First-principles data

At the PBE+D3(BJ) level, BiSbSe₄ in No. 187 shows a density of states within about 0.2 eV of the Fermi level of 0.682 states/eV per atom.